Crystal; Case; Theory; Remark; Result
t-Hf0.5Zr0.5O2 (101) slab in vacuum (P42/nmc, 6 cation layers); indexed on a 3.6 × 3.6 × 5.2 Å cell, Hf and Zr in alternate planes, with 2 H2O taken up on each face, doped with 1 Sr for Hf and 1 O vacancy per 45 Å² cell, dopants in the outermost cation layer at the face with the higher vacuum level before doping; r²SCAN+rVV10; "not checked against measurements; sensitive to the arrangement of H"; "mean change on doping in the bond vectors of cation layer 1, counted from the face with the higher vacuum level before doping 0.42 Å; mean change on doping in the bond vectors of cation layer 2, counted from the face with the higher vacuum level before doping 0.18 Å; mean change on doping in the bond vectors of cation layer 3, counted from the face with the higher vacuum level before doping 0.06 Å; mean change on doping in the bond vectors of cation layer 4, counted from the face with the higher vacuum level before doping 0.02 Å; mean change on doping in the bond vectors of cation layer 5, counted from the face with the higher vacuum level before doping 0.00 Å; mean change on doping in the bond vectors of cation layer 6, counted from the face with the higher vacuum level before doping 0.00 Å"
unsupported (001) nanosheet comprising 6 cationic layers of orthorhombic Pca21-ZrO2; polar axis c, 1×2 cell, with 2 × (OH⁻ added on the positive face and H⁺ added on the negative face), doped with 1 Si for Zr per 53 Å² cell, dopants in the outermost cation layer at the polarization's negative face; r²SCAN+rVV10; not checked against measurements; "mean Δ bond vector, doped vs undoped, cation layer 1 from the positive end of the polarization 0.00 Å; mean Δ bond vector, doped vs undoped, cation layer 2 from the positive end of the polarization 0.01 Å; mean Δ bond vector, doped vs undoped, cation layer 3 from the positive end of the polarization 0.02 Å; mean Δ bond vector, doped vs undoped, cation layer 4 from the positive end of the polarization 0.06 Å; mean Δ bond vector, doped vs undoped, cation layer 5 from the positive end of the polarization 0.23 Å; mean Δ bond vector, doped vs undoped, cation layer 6 from the positive end of the polarization 0.47 Å"
a free-standing (10-10) film of 6 cation layers cut from wurtzite (P63mc) GaN; 2×1 cell, bare, doped with 1 Al for Ga per 33 Å² cell, dopants in the second cation layer; r²SCAN+rVV10; not checked against measurements; "mean doping-induced bond-vector change in cation layer 1 from the dopant-side face 0.02 Å; mean doping-induced bond-vector change in cation layer 2 from the dopant-side face 0.04 Å; mean doping-induced bond-vector change in cation layer 3 from the dopant-side face 0.02 Å; mean doping-induced bond-vector change in cation layer 4 from the dopant-side face 0.00 Å; mean doping-induced bond-vector change in cation layer 5 from the dopant-side face 0.00 Å; mean doping-induced bond-vector change in cation layer 6 from the dopant-side face 0.00 Å"
t-Hf0.5Zr0.5O2 (101) slab in vacuum (P42/nmc, 6 cation layers); indexed on a 3.6 × 3.6 × 5.2 Å cell, Hf and Zr in alternate planes, with 2 H2O taken up on each face, doped with 1 La for Hf and 1 interstitial H per 45 Å² cell, dopants in the second cation layer at the face with the higher vacuum level before doping; r²SCAN+rVV10; "not checked against measurements; sensitive to the arrangement of H"; "mean change on doping in the bond vectors of cation layer 1, counted from the face with the higher vacuum level before doping 0.31 Å; mean change on doping in the bond vectors of cation layer 2, counted from the face with the higher vacuum level before doping 0.36 Å; mean change on doping in the bond vectors of cation layer 3, counted from the face with the higher vacuum level before doping 0.13 Å; mean change on doping in the bond vectors of cation layer 4, counted from the face with the higher vacuum level before doping 0.03 Å; mean change on doping in the bond vectors of cation layer 5, counted from the face with the higher vacuum level before doping 0.01 Å; mean change on doping in the bond vectors of cation layer 6, counted from the face with the higher vacuum level before doping 0.01 Å"
t-ZrO2 (101) slab in vacuum (P42/nmc, 6 cation layers); indexed on a 3.6 × 3.6 × 5.2 Å cell, bare, doped with 2 Dy for Zr and 1 O vacancy per 45 Å² cell, dopants in the middle layers; r²SCAN+rVV10; "not checked against measurements; the doped film is only metastable"; "dopant-induced mean bond-vector change of cation layer 1 (counted from each surface and averaged over both faces) 0.14 Å; dopant-induced mean bond-vector change of cation layer 2 (counted from each surface and averaged over both faces) 0.14 Å; dopant-induced mean bond-vector change of cation layer 3 (counted from each surface and averaged over both faces) 0.36 Å"
a free-standing (001) film of 6 cation layers cut from polar orthorhombic (Pca21) Hf0.5Zr0.5O2; polar axis c, Hf and Zr in alternate planes, 1×2 cell, with 2 × (OH⁻ added on the positive face and H⁺ added on the negative face), doped with 1 Zn for Hf and 1 O vacancy per 53 Å² cell, dopants in the outermost cation layer at the polarization's positive face; r²SCAN+rVV10; "not checked against measurements; the doped film is only metastable"; "mean Δ bond vector, doped vs undoped, cation layer 1 from the positive end of the polarization 0.42 Å; mean Δ bond vector, doped vs undoped, cation layer 2 from the positive end of the polarization 0.14 Å; mean Δ bond vector, doped vs undoped, cation layer 3 from the positive end of the polarization 0.06 Å; mean Δ bond vector, doped vs undoped, cation layer 4 from the positive end of the polarization 0.02 Å; mean Δ bond vector, doped vs undoped, cation layer 5 from the positive end of the polarization 0.01 Å; mean Δ bond vector, doped vs undoped, cation layer 6 from the positive end of the polarization 0.00 Å"